Compound  Space group  Method  Total magnetic moment per atom [Bohr magnetons per atom]
BaCoS₂O₈  C2/m, no. 12  HSE  0.25